Calculated properties

At the r²SCAN on HSE06 geometries level, the hafnium–titanium complex (Hf(Al)–Ti(Al)) in w-aluminum nitride (charge -1, spin 3/2, about C1 symmetry, nucleus: Al with 4 N at 1.85 to 1.92 Å, 2.93 Å from the atom with the most spin) (remark: the ground state is unsure; the isotropic part lacks core polarization) shows a ²⁷Al Fermi contact coupling A_iso of 1.15 MHz and an axial part b of the aluminum-27 hyperfine interaction (A∥ = A_iso + 2b) of 2.34 MHz.

At the DD-PBE0 on HSE06 geometries level, the hafnium–lanthanum complex (Hf(Al)–La(Al)) in corundum (aluminium oxide) (charge +2, spin 1/2, about C1 symmetry, nucleus: Al with 6 O at 1.78 to 2.03 Å, 1.97 Å from the atom with the most spin) (remark: the isotropic part lacks core polarization) shows a ²⁷Al Fermi contact coupling A_iso of -14.5 MHz and an axial part b of the aluminum-27 hyperfine interaction (A∥ = A_iso + 2b) of 0.62 MHz.